Relaxed structures from a DFT study of a neutral Ga atom on Si's site in clean Si(001)-2×1, strained by +1.5% in its plane

They can include metastable forms and reference structures, such as a clean host or a free molecule. Learned potentials proposed many of the starting structures, and made any amorphous part.

A slab (GaH32Si223, net moment 1 μB), relaxed in r2SCAN+rVV10 with the first 64 atoms held:
256
Lattice="15.6054 0 0 0 15.6054 0 0 0 32.5" pbc="T T F"
H 1.144 1.951 6
H 2.758 1.951 6
H 5.045 1.951 6
H 6.659 1.951 6
H 8.946 1.951 6
H 10.56 1.951 6
H 12.848 1.951 6
H 14.462 1.951 6
H 1.144 5.852 6
H 2.758 5.852 6
H 5.045 5.852 6
H 6.659 5.852 6
H 8.946 5.852 6
H 10.56 5.852 6
H 12.848 5.852 6
H 14.462 5.852 6
H 1.144 9.753 6
H 2.758 9.753 6
H 5.045 9.753 6
H 6.659 9.753 6
H 8.946 9.753 6
H 10.56 9.753 6
H 12.848 9.753 6
H 14.462 9.753 6
H 1.144 13.655 6
H 2.758 13.655 6
H 5.045 13.655 6
H 6.659 13.655 6
H 8.946 13.655 6
H 10.56 13.655 6
H 12.848 13.655 6
H 14.462 13.655 6
Si 0 1.951 6.955
Si 3.901 1.951 6.955
Si 7.803 1.951 6.955
Si 11.704 1.951 6.955
Si 0 5.852 6.955
Si 3.901 5.852 6.955
Si 7.803 5.852 6.955
Si 11.704 5.852 6.955
Si 0 9.753 6.955
Si 3.901 9.753 6.955
Si 7.803 9.753 6.955
Si 11.704 9.753 6.955
Si 0 13.655 6.955
Si 3.901 13.655 6.955
Si 7.803 13.655 6.955
Si 11.704 13.655 6.955
Si 0 0 8.3
Si 3.901 0 8.3
Si 7.803 0 8.3
Si 11.704 0 8.3
Si 0 3.901 8.3
Si 3.901 3.901 8.3
Si 7.803 3.901 8.3
Si 11.704 3.901 8.3
Si 0 7.803 8.3
Si 3.901 7.803 8.3
Si 7.803 7.803 8.3
Si 11.704 7.803 8.3
Si 0 11.704 8.3
Si 3.901 11.704 8.3
Si 7.803 11.704 8.3
Si 11.704 11.704 8.3
Si 5.852 0.001 9.647
Si 9.753 0 9.639
Si 1.951 3.901 9.639
Si 5.852 3.902 9.647
Si 9.754 3.902 9.64
Si 13.655 3.901 9.646
Si 1.95 7.803 9.639
Si 5.852 7.802 9.647
Si 9.753 7.802 9.64
Si 13.655 7.803 9.646
Si 1.95 11.705 9.638
Si 5.853 11.704 9.647
Si 9.753 11.704 9.64
Si 13.656 11.706 9.644
Si 1.949 15.603 9.637
Si 13.656 15.604 9.644
Si 1.948 1.947 10.975
Si 13.657 1.948 10.988
Si 5.853 1.951 10.994
Si 9.753 1.951 10.98
Si 1.952 5.852 10.98
Si 5.854 5.852 10.995
Si 9.753 5.852 10.981
Si 13.654 5.852 10.992
Si 1.949 9.756 10.976
Si 5.853 9.753 10.994
Si 9.752 9.753 10.98
Si 13.656 9.757 10.988
Si 1.951 13.654 10.98
Si 5.853 13.655 10.993
Si 9.752 13.655 10.98
Si 13.654 13.655 10.993
Si 3.888 1.947 12.322
Si 11.701 1.948 12.323
Si 0.008 1.951 12.328
Si 7.811 1.956 12.334
Si 0.008 5.852 12.329
Si 3.894 5.852 12.331
Si 7.811 5.851 12.334
Si 11.697 5.853 12.33
Si 7.811 9.748 12.335
Si 0.007 9.754 12.328
Si 3.89 9.756 12.325
Si 11.7 9.757 12.323
Si 0.007 13.654 12.33
Si 3.894 13.656 12.331
Si 7.811 13.654 12.332
Si 11.694 13.656 12.331
Si 0.015 0.001 13.672
Si 3.895 0.001 13.674
Si 7.819 0.002 13.674
Si 11.694 0.002 13.674
Si 0.008 3.901 13.674
Si 3.883 3.892 13.663
Si 7.812 3.904 13.684
Si 11.689 3.894 13.664
Si 0.014 7.804 13.673
Si 3.894 7.809 13.668
Si 7.82 7.798 13.683
Si 11.696 7.812 13.666
Si 0.007 11.704 13.675
Si 3.887 11.704 13.673
Si 7.811 11.702 13.676
Si 11.685 11.704 13.673
Si 1.955 0.003 15.043
Si 5.859 0.004 14.995
Si 9.756 0.005 15.048
Si 13.659 0.002 14.99
Si 1.948 3.906 15.041
Si 5.833 3.907 14.985
Si 9.764 3.912 15.041
Si 13.647 3.905 14.987
Si 1.955 7.804 15.038
Si 5.85 7.79 14.992
Si 9.771 7.792 15.041
Si 13.657 7.802 14.989
Si 1.947 11.705 15.043
Si 5.847 11.698 14.995
Si 9.748 11.699 15.049
Si 13.646 11.703 14.991
Si 5.856 1.957 16.323
Si 13.654 1.954 16.32
Si 5.834 5.843 16.317
Si 13.661 5.853 16.328
Si 5.856 9.744 16.324
Si 13.649 9.752 16.324
Si 5.854 13.654 16.322
Si 13.654 13.655 16.321
Si 1.952 1.956 16.396
Si 9.748 1.96 16.399
Si 1.946 5.858 16.4
Si 9.772 5.851 16.394
Si 9.744 9.744 16.401
Si 1.951 9.753 16.395
Si 1.951 13.658 16.397
Si 9.751 13.655 16.399
Si 7.762 1.948 17.721
Si 3.944 1.958 17.701
Si 11.741 1.955 17.701
Si 15.565 1.959 17.7
Si 3.935 5.86 17.686
Ga 7.769 5.855 17.712
Si 11.747 5.856 17.69
Si 15.568 5.86 17.698
Si 3.941 9.749 17.701
Si 11.735 9.749 17.706
Si 7.759 9.757 17.722
Si 15.565 9.756 17.698
Si 3.943 13.657 17.703
Si 7.763 13.653 17.711
Si 11.743 13.656 17.703
Si 15.565 13.658 17.703
Si 3.931 0.006 19.044
Si 11.741 0.004 19.045
Si 15.524 0.008 19.04
Si 3.983 3.915 19.035
Si 11.782 3.905 19.044
Si 15.577 3.911 19.044
Si 15.521 7.809 19.044
Si 3.979 11.702 19.037
Si 7.764 11.708 19.05
Si 11.785 11.705 19.044
Si 15.575 11.704 19.045
Si 7.718 15.601 19.043
Si 7.76 3.871 19.075
Si 3.936 7.802 19.052
Si 7.7 7.824 19.064
Si 11.724 7.798 19.055
Si 1.917 0.005 20.264
Si 1.987 3.907 20.262
Si 9.783 3.885 20.273
Si 1.916 7.808 20.265
Si 9.698 7.812 20.269
Si 1.984 11.704 20.264
Si 9.784 11.683 20.268
Si 9.723 15.593 20.261
Si 5.819 0.007 20.509
Si 13.629 0.009 20.507
Si 5.871 3.905 20.511
Si 13.685 3.919 20.499
Si 5.821 7.828 20.525
Si 13.621 7.813 20.507
Si 5.87 11.698 20.507
Si 13.685 11.703 20.503
Si 9.773 1.914 21.601
Si 1.95 1.957 21.576
Si 9.744 5.845 21.575
Si 1.948 5.856 21.578
Si 9.766 9.743 21.601
Si 1.951 9.757 21.585
Si 9.767 13.644 21.57
Si 1.946 13.657 21.573
Si 5.796 1.965 21.895
Si 13.68 1.971 21.89
Si 5.84 5.864 21.901
Si 13.66 5.866 21.898
Si 5.83 9.766 21.925
Si 13.659 9.76 21.906
Si 5.81 13.654 21.885
Si 13.673 13.657 21.885
Si 0.129 1.858 23.118
Si 7.872 1.964 23.083
Si 3.757 2.063 23.141
Si 11.636 2.113 23.134
Si 3.773 5.764 23.122
Si 11.585 5.793 23.104
Si 0.119 5.964 23.121
Si 7.906 5.995 23.128
Si 0.121 9.657 23.123
Si 7.912 9.657 23.129
Si 3.768 9.875 23.143
Si 11.6 9.879 23.138
Si 3.758 13.559 23.128
Si 11.609 13.565 23.095
Si 7.885 13.693 23.076
Si 0.122 13.758 23.113
Si 2.882 0.008 23.857
Si 10.893 0.045 23.878
Si 0.996 3.914 23.853
Si 8.816 3.974 23.853
Si 2.893 7.816 23.855
Si 10.701 7.837 23.857
Si 0.992 11.709 23.856
Si 8.823 11.687 23.856
Si 8.598 0.03 24.198
Si 0.654 0.002 24.532
Si 3.218 3.921 24.545
Si 11.048 3.953 24.533
Si 0.667 7.81 24.537
Si 11.05 11.737 24.541
Si 8.471 7.825 24.561
Si 3.213 11.72 24.556

A slab (GaH32Si223), relaxed in r2SCAN+rVV10 with the first 64 atoms held:
256
Lattice="15.6054 0 0 0 15.6054 0 0 0 32.5" pbc="T T F"
H 1.144 1.951 6
H 2.758 1.951 6
H 5.045 1.951 6
H 6.659 1.951 6
H 8.946 1.951 6
H 10.56 1.951 6
H 12.848 1.951 6
H 14.462 1.951 6
H 1.144 5.852 6
H 2.758 5.852 6
H 5.045 5.852 6
H 6.659 5.852 6
H 8.946 5.852 6
H 10.56 5.852 6
H 12.848 5.852 6
H 14.462 5.852 6
H 1.144 9.753 6
H 2.758 9.753 6
H 5.045 9.753 6
H 6.659 9.753 6
H 8.946 9.753 6
H 10.56 9.753 6
H 12.848 9.753 6
H 14.462 9.753 6
H 1.144 13.655 6
H 2.758 13.655 6
H 5.045 13.655 6
H 6.659 13.655 6
H 8.946 13.655 6
H 10.56 13.655 6
H 12.848 13.655 6
H 14.462 13.655 6
Si 0 1.951 6.955
Si 3.901 1.951 6.955
Si 7.803 1.951 6.955
Si 11.704 1.951 6.955
Si 0 5.852 6.955
Si 3.901 5.852 6.955
Si 7.803 5.852 6.955
Si 11.704 5.852 6.955
Si 0 9.753 6.955
Si 3.901 9.753 6.955
Si 7.803 9.753 6.955
Si 11.704 9.753 6.955
Si 0 13.655 6.955
Si 3.901 13.655 6.955
Si 7.803 13.655 6.955
Si 11.704 13.655 6.955
Si 0 0 8.3
Si 3.901 0 8.3
Si 7.803 0 8.3
Si 11.704 0 8.3
Si 0 3.901 8.3
Si 3.901 3.901 8.3
Si 7.803 3.901 8.3
Si 11.704 3.901 8.3
Si 0 7.803 8.3
Si 3.901 7.803 8.3
Si 7.803 7.803 8.3
Si 11.704 7.803 8.3
Si 0 11.704 8.3
Si 3.901 11.704 8.3
Si 7.803 11.704 8.3
Si 11.704 11.704 8.3
Si 1.951 0 9.639
Si 5.852 0.001 9.647
Si 9.754 -0.001 9.64
Si 13.655 0 9.647
Si 1.951 3.903 9.639
Si 5.847 3.901 9.642
Si 9.758 3.9 9.635
Si 13.654 3.903 9.647
Si 1.951 7.803 9.64
Si 9.752 7.802 9.645
Si 13.654 7.803 9.647
Si 1.951 11.703 9.639
Si 5.847 11.706 9.642
Si 9.757 11.704 9.636
Si 13.654 11.702 9.647
Si 5.853 7.803 9.652
Si 1.952 1.952 10.979
Si 5.854 1.952 10.992
Si 9.753 1.951 10.979
Si 13.655 1.951 10.992
Si 5.861 5.843 10.992
Si 9.745 5.841 10.978
Si 1.954 5.853 10.983
Si 13.652 5.852 10.996
Si 1.954 9.753 10.982
Si 5.861 9.765 10.991
Si 9.744 9.762 10.98
Si 13.651 9.752 10.996
Si 1.952 13.654 10.979
Si 5.854 13.655 10.992
Si 9.752 13.653 10.979
Si 13.654 13.654 10.993
Si 7.811 1.942 12.334
Si 0.009 1.951 12.329
Si 3.895 1.953 12.329
Si 11.696 1.952 12.329
Si 7.81 5.831 12.324
Si 0.008 5.854 12.329
Si 3.9 5.858 12.33
Si 11.69 5.858 12.33
Si 3.9 9.75 12.329
Si 11.689 9.748 12.331
Si 0.007 9.751 12.329
Si 7.807 9.774 12.324
Si 0.008 13.654 12.329
Si 3.895 13.654 12.329
Si 7.811 13.663 12.334
Si 11.695 13.653 12.329
Si 0.009 0 13.672
Si 3.887 0.001 13.67
Si 7.812 0 13.672
Si 11.688 0 13.67
Si 0.018 3.902 13.672
Si 3.896 3.906 13.672
Si 7.821 3.894 13.657
Si 11.695 3.905 13.672
Si 0.009 7.802 13.677
Si 3.876 7.804 13.687
Ga 7.818 7.802 13.677
Si 11.696 7.802 13.689
Si 0.017 11.703 13.672
Si 3.896 11.702 13.672
Si 7.82 11.71 13.657
Si 11.694 11.701 13.672
Si 1.948 0.001 15.041
Si 5.848 0 14.989
Si 9.75 0 15.043
Si 13.65 0 14.988
Si 1.958 3.903 15.041
Si 5.864 3.908 14.986
Si 9.756 3.907 15.04
Si 13.661 3.903 14.987
Si 1.938 7.803 15.039
Si 5.822 7.804 14.994
Si 13.658 7.803 14.986
Si 1.957 11.704 15.041
Si 5.862 11.699 14.986
Si 9.755 11.697 15.04
Si 13.66 11.703 14.988
Si 9.774 7.802 15.054
Si 5.853 1.955 16.316
Si 13.656 1.951 16.319
Si 5.843 5.86 16.319
Si 13.657 5.853 16.322
Si 5.843 9.747 16.319
Si 13.657 9.753 16.321
Si 5.853 13.652 16.316
Si 13.656 13.654 16.319
Si 1.952 1.952 16.396
Si 9.756 1.954 16.392
Si 1.953 5.853 16.397
Si 9.771 5.859 16.399
Si 9.771 9.746 16.399
Si 1.953 9.754 16.397
Si 1.952 13.655 16.396
Si 9.756 13.651 16.392
Si 3.944 1.952 17.7
Si 7.765 1.953 17.697
Si 11.746 1.952 17.701
Si 15.567 1.951 17.7
Si 3.941 5.844 17.706
Si 11.75 5.842 17.709
Si 7.767 5.857 17.688
Si 15.568 5.852 17.7
Si 7.766 9.75 17.688
Si 3.941 9.762 17.707
Si 11.75 9.763 17.709
Si 15.567 9.755 17.7
Si 3.943 13.654 17.7
Si 7.765 13.654 17.697
Si 11.745 13.654 17.701
Si 15.567 13.657 17.7
Si 3.989 0.001 19.039
Si 7.773 0.001 19.041
Si 11.792 0 19.04
Si 15.574 0.001 19.046
Si 7.721 3.907 19.033
Si 15.521 3.901 19.042
Si 3.991 7.803 19.038
Si 7.774 7.803 19.038
Si 11.793 7.803 19.038
Si 15.575 7.803 19.045
Si 7.721 11.699 19.033
Si 15.522 11.706 19.042
Si 3.932 3.898 19.051
Si 11.745 3.896 19.053
Si 3.932 11.708 19.051
Si 11.745 11.708 19.053
Si 1.988 0 20.258
Si 9.79 0.001 20.257
Si 1.914 3.899 20.262
Si 9.72 3.902 20.255
Si 1.99 7.804 20.257
Si 9.791 7.802 20.254
Si 1.914 11.708 20.262
Si 9.72 11.703 20.256
Si 5.885 0.001 20.505
Si 13.687 0.001 20.509
Si 5.827 3.903 20.504
Si 13.63 3.898 20.513
Si 5.887 7.803 20.502
Si 13.687 7.803 20.507
Si 5.827 11.704 20.504
Si 13.63 11.708 20.514
Si 1.951 1.949 21.575
Si 9.754 1.951 21.57
Si 1.953 5.852 21.571
Si 9.756 5.852 21.568
Si 1.953 9.755 21.571
Si 9.757 9.752 21.57
Si 1.951 13.658 21.575
Si 9.755 13.654 21.569
Si 13.658 1.949 21.904
Si 5.857 1.952 21.895
Si 5.857 5.854 21.896
Si 13.657 5.852 21.9
Si 5.856 9.753 21.895
Si 13.658 9.754 21.9
Si 5.857 13.655 21.896
Si 13.66 13.658 21.905
Si 3.786 1.851 23.11
Si 11.584 1.851 23.112
Si 0.123 2.051 23.118
Si 7.926 2.056 23.112
Si 0.124 5.752 23.113
Si 7.928 5.752 23.11
Si 3.786 5.953 23.11
Si 11.584 5.956 23.111
Si 3.785 9.652 23.11
Si 11.585 9.65 23.112
Si 0.125 9.855 23.113
Si 7.927 9.856 23.11
Si 0.124 13.556 23.119
Si 7.926 13.555 23.11
Si 3.786 13.754 23.11
Si 11.584 13.755 23.111
Si 1.003 0.001 23.846
Si 8.802 0.003 23.838
Si 2.908 3.903 23.84
Si 10.705 3.904 23.839
Si 1.005 7.803 23.841
Si 8.807 7.805 23.838
Si 2.907 11.703 23.84
Si 10.707 11.702 23.839
Si 3.232 0.001 24.516
Si 11.028 0 24.518
Si 0.681 3.903 24.522
Si 8.479 3.904 24.525
Si 3.231 7.803 24.521
Si 11.032 7.803 24.526
Si 0.681 11.704 24.524
Si 8.481 11.706 24.521

A slab (GaH32Si223), relaxed in r2SCAN+rVV10 with the first 64 atoms held:
256
Lattice="15.6054 0 0 0 15.6054 0 0 0 32.5" pbc="T T F"
H 1.144 1.951 6
H 2.758 1.951 6
H 5.045 1.951 6
H 6.659 1.951 6
H 8.946 1.951 6
H 10.56 1.951 6
H 12.848 1.951 6
H 14.462 1.951 6
H 1.144 5.852 6
H 2.758 5.852 6
H 5.045 5.852 6
H 6.659 5.852 6
H 8.946 5.852 6
H 10.56 5.852 6
H 12.848 5.852 6
H 14.462 5.852 6
H 1.144 9.753 6
H 2.758 9.753 6
H 5.045 9.753 6
H 6.659 9.753 6
H 8.946 9.753 6
H 10.56 9.753 6
H 12.848 9.753 6
H 14.462 9.753 6
H 1.144 13.655 6
H 2.758 13.655 6
H 5.045 13.655 6
H 6.659 13.655 6
H 8.946 13.655 6
H 10.56 13.655 6
H 12.848 13.655 6
H 14.462 13.655 6
Si 0 1.951 6.955
Si 3.901 1.951 6.955
Si 7.803 1.951 6.955
Si 11.704 1.951 6.955
Si 0 5.852 6.955
Si 3.901 5.852 6.955
Si 7.803 5.852 6.955
Si 11.704 5.852 6.955
Si 0 9.753 6.955
Si 3.901 9.753 6.955
Si 7.803 9.753 6.955
Si 11.704 9.753 6.955
Si 0 13.655 6.955
Si 3.901 13.655 6.955
Si 7.803 13.655 6.955
Si 11.704 13.655 6.955
Si 0 0 8.3
Si 3.901 0 8.3
Si 7.803 0 8.3
Si 11.704 0 8.3
Si 0 3.901 8.3
Si 3.901 3.901 8.3
Si 7.803 3.901 8.3
Si 11.704 3.901 8.3
Si 0 7.803 8.3
Si 3.901 7.803 8.3
Si 7.803 7.803 8.3
Si 11.704 7.803 8.3
Si 0 11.704 8.3
Si 3.901 11.704 8.3
Si 7.803 11.704 8.3
Si 11.704 11.704 8.3
Si 1.951 0 9.639
Si 5.851 0.001 9.647
Si 9.754 -0.001 9.64
Si 13.655 0 9.647
Si 1.951 3.903 9.639
Si 5.848 3.901 9.642
Si 9.759 3.9 9.635
Si 13.654 3.903 9.647
Si 1.951 7.803 9.64
Si 9.751 7.802 9.645
Si 13.654 7.803 9.647
Si 1.951 11.703 9.639
Si 5.847 11.706 9.642
Si 9.758 11.704 9.636
Si 13.654 11.702 9.647
Si 5.853 7.803 9.652
Si 1.952 1.952 10.979
Si 5.854 1.952 10.992
Si 9.752 1.951 10.979
Si 13.655 1.951 10.992
Si 5.861 5.843 10.992
Si 9.745 5.841 10.978
Si 1.954 5.853 10.983
Si 13.652 5.852 10.996
Si 1.953 9.753 10.982
Si 5.861 9.765 10.991
Si 9.744 9.762 10.98
Si 13.651 9.752 10.996
Si 1.952 13.654 10.979
Si 5.854 13.655 10.992
Si 9.752 13.653 10.979
Si 13.654 13.654 10.992
Si 7.812 1.942 12.334
Si 0.009 1.952 12.329
Si 3.895 1.953 12.329
Si 11.696 1.952 12.329
Si 7.81 5.831 12.324
Si 0.008 5.853 12.329
Si 3.9 5.858 12.33
Si 11.69 5.858 12.33
Si 3.899 9.749 12.329
Si 11.689 9.748 12.331
Si 0.008 9.752 12.329
Si 7.808 9.774 12.324
Si 0.008 13.653 12.329
Si 3.895 13.655 12.329
Si 7.81 13.662 12.334
Si 11.696 13.654 12.33
Si 0.017 0 13.671
Si 3.895 0.001 13.672
Si 7.82 0 13.671
Si 11.696 0 13.672
Si 0.01 3.902 13.673
Si 3.888 3.905 13.671
Si 7.813 3.894 13.658
Si 11.687 3.904 13.671
Si 0.017 7.802 13.676
Si 3.884 7.804 13.688
Ga 7.828 7.802 13.677
Si 11.705 7.802 13.69
Si 0.009 11.702 13.673
Si 3.888 11.702 13.671
Si 7.812 11.711 13.658
Si 11.687 11.701 13.671
Si 1.957 0 15.041
Si 5.859 0.001 14.99
Si 9.759 0 15.043
Si 13.661 0 14.988
Si 1.949 3.903 15.041
Si 5.852 3.907 14.986
Si 9.747 3.907 15.04
Si 13.65 3.902 14.987
Si 1.947 7.803 15.039
Si 5.834 7.804 14.993
Si 13.669 7.803 14.986
Si 1.948 11.704 15.041
Si 5.851 11.699 14.986
Si 9.746 11.698 15.04
Si 13.649 11.703 14.987
Si 9.784 7.802 15.055
Si 5.853 1.955 16.316
Si 13.656 1.951 16.319
Si 5.843 5.86 16.318
Si 13.656 5.852 16.321
Si 5.842 9.747 16.32
Si 13.656 9.753 16.321
Si 5.853 13.652 16.316
Si 13.656 13.654 16.319
Si 1.952 1.952 16.396
Si 9.756 1.954 16.392
Si 1.953 5.853 16.398
Si 9.771 5.858 16.399
Si 9.771 9.747 16.399
Si 1.953 9.754 16.397
Si 1.952 13.655 16.395
Si 9.756 13.65 16.392
Si 3.944 1.95 17.701
Si 7.765 1.954 17.698
Si 11.746 1.951 17.701
Si 15.567 1.952 17.7
Si 3.941 5.845 17.706
Si 11.751 5.843 17.709
Si 7.765 5.855 17.687
Si 15.567 5.85 17.7
Si 3.94 9.761 17.707
Si 7.766 9.751 17.687
Si 11.749 9.762 17.709
Si 15.567 9.757 17.7
Si 3.944 13.655 17.7
Si 7.765 13.652 17.698
Si 11.746 13.655 17.701
Si 15.566 13.655 17.7
Si 3.936 0 19.044
Si 7.72 0 19.036
Si 11.739 0 19.045
Si 15.521 0 19.04
Si 3.985 3.898 19.047
Si 7.773 3.907 19.038
Si 11.798 3.896 19.048
Si 15.574 3.901 19.048
Si 3.937 7.803 19.043
Si 7.72 7.803 19.032
Si 11.739 7.803 19.043
Si 15.522 7.803 19.039
Si 3.986 11.709 19.047
Si 7.774 11.699 19.038
Si 11.798 11.709 19.048
Si 15.575 11.706 19.048
Si 1.917 0 20.258
Si 9.719 0 20.257
Si 1.986 3.9 20.263
Si 9.791 3.903 20.256
Si 1.918 7.803 20.255
Si 9.719 7.802 20.253
Si 1.986 11.708 20.263
Si 9.791 11.703 20.256
Si 5.826 0 20.505
Si 13.627 0 20.509
Si 5.887 3.903 20.504
Si 13.691 3.899 20.515
Si 5.827 7.803 20.503
Si 13.626 7.803 20.506
Si 5.887 11.703 20.504
Si 13.69 11.708 20.514
Si 1.95 1.948 21.574
Si 9.755 1.951 21.569
Si 1.951 5.854 21.572
Si 9.755 5.853 21.569
Si 1.952 9.753 21.571
Si 9.756 9.752 21.569
Si 1.952 13.659 21.576
Si 9.756 13.654 21.571
Si 13.658 1.948 21.905
Si 5.858 1.952 21.896
Si 5.857 5.854 21.896
Si 13.657 5.854 21.9
Si 5.856 9.752 21.896
Si 13.658 9.753 21.9
Si 5.857 13.654 21.896
Si 13.659 13.658 21.904
Si 0.123 1.85 23.118
Si 7.928 1.851 23.111
Si 3.786 2.05 23.109
Si 11.584 2.053 23.112
Si 3.785 5.752 23.109
Si 11.584 5.751 23.111
Si 0.122 5.958 23.115
Si 7.927 5.957 23.112
Si 0.124 9.651 23.114
Si 7.927 9.651 23.11
Si 3.784 9.852 23.109
Si 11.585 9.854 23.111
Si 3.787 13.551 23.112
Si 11.585 13.554 23.113
Si 0.123 13.758 23.119
Si 7.927 13.756 23.112
Si 10.707 0.001 23.839
Si 1 3.905 23.841
Si 8.806 3.905 23.838
Si 2.904 7.802 23.84
Si 10.704 7.803 23.84
Si 1.004 11.704 23.84
Si 8.804 11.703 23.838
Si 2.913 15.603 23.841
Si 0.687 0.001 24.522
Si 8.481 0.001 24.52
Si 3.227 3.901 24.512
Si 11.031 3.903 24.524
Si 0.678 7.805 24.529
Si 8.478 7.804 24.528
Si 3.23 11.701 24.521
Si 11.029 11.704 24.52
